Q: What does r²SCAN+SOC give for HfTiIr2Zn2Ga2 [P-4m2] (remark: doubtful: it includes the strain energy of another functional's geometry)?
A: The formation energy is -0.56 eV per atom.